DFT results

[r2SCAN+SOC] LaIr2B2C in I4/mmm: E_form = -0.65 eV atom⁻¹
[HSE06] CoAgCs2I2Cl4 in C2/m, monoclinic: E_form = -1.19 eV atom⁻¹
[PBEsol] Ga2Au2CaSr in P-3m1, trigonal: E_form = -0.69 eV atom⁻¹
[PBEsol] Zn2Ge2P3As in C2: E_form = -0.19 eV atom⁻¹
[PBEsol] AuTi6As2 in P-62m, hexagonal: E_form = -0.68 eV atom⁻¹
[PBEsol] Co5Fe in P4/mmm, tetragonal: E_form = 0.03 eV atom⁻¹
[PET-OMat-S (machine-learned potential)] SnYLa2 in P4/mmm, tetragonal: E_form = -0.45 eV atom⁻¹
[HSE06] SrCaCo4Ga3B in C2 (remark: doubtful: it includes the strain energy of another functional's geometry): E_form = 0.02 eV atom⁻¹
[PBEsol] Ga6N3P2As in C222, orthorhombic: E_form = -0.30 eV atom⁻¹
[SevenNet-l3i5 (machine-learned potential)] ordered PtSe0.25S0.75 in Pm-3m, cubic: E_form = 0.12 eV atom⁻¹
[vdW-DF3-opt2] AlIrNbLi in F-43m, cubic (remark: doubtful: it includes the strain energy of another functional's geometry): E_form = -0.65 eV atom⁻¹
[PET-MAD-S 1.6 (machine-learned potential)] Ag7Pd2Ba3 in R-3m, rhombohedral: E_form = -0.27 eV atom⁻¹
[r2SCAN] Hg8Se3STe4 in C2, monoclinic: E_form = -0.20 eV atom⁻¹
[PET-OMat-S (machine-learned potential)] CuMo5Nb6 in Immm, orthorhombic: E_form = -0.04 eV atom⁻¹
[HSE06] Rb3BAs2 in C2/c, monoclinic: E_form = -0.39 eV atom⁻¹
[PBEsol] ZnPdMg3 in C2/m, monoclinic: E_form = -0.31 eV atom⁻¹
[PBEsol] Sn4SbP2 in R-3m, rhombohedral: E_form = -0.04 eV atom⁻¹
[MACE-MPA-0 (machine-learned potential)] SnMg4GeO8 in F-43m, cubic: E_form = -2.42 eV atom⁻¹
[r2SCAN+SOC] Cu4Rh3 in I4/mmm, tetragonal: E_form = 0.05 eV atom⁻¹
[r2SCAN] Zr5TiBSb2 in Amm2: E_form = -0.69 eV atom⁻¹
[HSE06] W2Mo4Si3 in C2, monoclinic (remark: doubtful: it includes the strain energy of another functional's geometry): E_form = 0.41 eV atom⁻¹
[GAM] Cu2Au5 in C2/c, monoclinic (remark: doubtful: it includes the strain energy of another functional's geometry): E_form = 0.05 eV atom⁻¹
[MACE-MPA-0 (machine-learned potential)] Pt3Ti3Ta2 in Cmmm, orthorhombic: E_form = -0.61 eV atom⁻¹
[r2SCAN] ordered Mo0.5W2.5Si in P-4m2, tetragonal: E_form = -0.10 eV atom⁻¹